Calculated properties

Compound, Symmetry, Theory, Compression modulus [GPa]
rhombohedral Cr3TiO6, "R3, rhombohedral", PET-OMat-S (machine-learned potential), 151
V2W5N7, Amm2, PET-MAD-S 1.6 (machine-learned potential), 332